Computed values

rhombohedral KBe2BO3F2 (R32, No. 155) / PBE+D3(BJ) / reciprocal of the direction-averaged inverse hole effective mass: 2.687 mₑ
LuScSi2O7 (C2), +0.8% biaxial strain in the (010) plane / PBE (remark: doubtful) / reciprocal of the direction-averaged inverse hole effective mass: 2.245 mₑ
zinc-blende CdSe (F-43m) / MS2 / reciprocal of the direction-averaged inverse hole effective mass: 0.216 mₑ [expt.: CdSe (P63mc): hole mass 0.6 m_e (density-of-states)]
orthorhombic Pb2ScSbO6 (Amm2, No. 38) / r2SCAN / reciprocal of the direction-averaged inverse hole effective mass: 0.669 mₑ
trigonal YGe2SbTe5 (P3m1, No. 156), at 1 gigapascals / LDA / reciprocal of the direction-averaged inverse hole effective mass: 0.124 mₑ
orthorhombic ordered Ga0.2Al0.8P (Imm2, No. 44) / LDA / reciprocal of the direction-averaged inverse hole effective mass: 0.306 mₑ
tetragonal ordered Sr0.5Ba0.5ZrO3 (I-42m, No. 121) / PBE (remark: doubtful) / reciprocal of the direction-averaged inverse hole effective mass: 2.323 mₑ
monoclinic ScIn3O6 (Cm, No. 8) / PBE / reciprocal of the direction-averaged inverse hole effective mass: 2.323 mₑ
AgLi3H8N4 (I-4), +3% biaxial strain in the (001) plane, other dimensions held / PBEsol / reciprocal of the direction-averaged inverse hole effective mass: 2.646 mₑ / ΔE vs. the undeformed cell: 1.884 meV/atom / mean biaxial stress (tension positive): 1.610 GPa
8H-SiC (P6_3mc, No. 186), (0001) biaxial strain, ε = +1.5% / PBE / reciprocal of the direction-averaged inverse hole effective mass: 0.500 mₑ / ΔE vs. the undeformed cell: 7.472 meV/atom / mean biaxial stress (tension positive): 8.123 GPa [expt.: unstrained SiC (α, P63mc): hole mass 1 m_e (weighted average)]
monoclinic ordered In1.5Al0.5BN3 (Cm, No. 8) / SCAN / reciprocal of the direction-averaged inverse hole effective mass: 0.413 mₑ
tetragonal ordered Cs0.5K0.5PbI3 (P4/mmm, No. 123) / LDA / reciprocal of the direction-averaged inverse hole effective mass: 0.112 mₑ